Compound, Symmetry, Theory, net spin moment [μB per atom]
Cd3GaSb3, Pca21, r²SCAN+rVV10, 0.00